{"formula": "CsCaBi", "sg": "Pnma", "xc": "HSE", "calculated bandgap energy [eV]": 1.62}
{"formula": "BeH2", "sg": "I-42d", "xc": "HSE", "calculated bandgap energy [eV]": 5.86}
{"formula": "Er(OH)3", "sg": "P63/m", "xc": "HSE", "remark": "4f levels left out", "calculated bandgap energy [eV]": 5.61}
{"formula": "Ca2(CN2)I2", "sg": "C2/m", "xc": "DD-RSH-CAM with spin-orbit coupling", "calculated bandgap energy [eV]": 6.04}